Q: What does r²SCAN+U give for NiCoCm2O6 (R-3)?
A: The unsigned on-site spin magnetic moment (Ni, w/ SOC) is 1.55 Bohr magnetons, the unsigned on-site spin magnetic moment (Co, w/ SOC) is 1.41 Bohr magnetons, the absolute local spin moment on curium including SOC is 6.19 Bohr magnetons and the net spin magnetic moment including spin–orbit interaction is 3.00 μB per formula unit.

Task: estimate the r²SCAN result for Cs3Pb2MgF9 (P-3m1).
Answer: me* in the ab plane 0.89 m_0 and conduction-band effective mass along c 0.57 m_0

Q: What does r²SCAN give for V2MnCoIr2Al2 (P-4m2)?
A: The Ir 5d electron count per atom (filled states) is 8.0, the centre of gravity of the occupied Ir 5d states with respect to the Fermi energy is -4.00 eV, the Al 3p electron count per atom (filled states) is 2.6 and the centre of gravity of the occupied Al 3p states with respect to the Fermi energy is -4.19 eV.

Q: What does r²SCAN give for Ti3GaH (Pm-3m)?
A: The Ti 3d PDOS at EF (states/eV/Ti atom) is 1.12, the Ga 4s PDOS at EF (states/eV/Ga atom) is 0.007, the Ga 4p PDOS at EF (states/eV/Ga atom) is 0.25 and the H 1s PDOS at EF (states/eV/H atom) is 0.005.

Q: What does r²SCAN+U+rVV10 shifted to the HSE06 gap give for Na2InVCl6 (P1)?
A: The RI (long-wavelength limit) is 1.94, the optical dielectric constant is 3.76, the RI at 589 nm is 1.68, the Δn (long-wavelength limit) is 0.102, the Δn at 589 nm is 0.206 and the direct absorption onset at α = 1 μm⁻¹ is 1.90 eV.

Q: What does r²SCAN give for LuBiO3 (Pnma)?
A: The a-axis electron effective mass is 0.47 m_0, the conduction-band effective mass along b is 1.0 m_0 and the conduction-band effective mass along c is 1.4 m_0.

Q: What does r²SCAN give for Mo2Ru5GaB2 (P4/mbm)?
A: The DOS at EF is 0.30 per eV per atom.

Task: estimate the r²SCAN+rVV10 result for lead monoselenide (Cmcm).
Answer: E_above_hull 35 meV atom⁻¹, cohesive energy per atom 3.54 eV/atom, ρ 8.36 g/cm3 and DFT+SOC formation energy -0.537 eV/atom
Measurements on PbSe (Fm-3m) find a cohesive energy of 523 kJ/mol (heats of formation), a density of 8.3 g/cm³ and a formation enthalpy of -102.9 kJ/mol (298 K).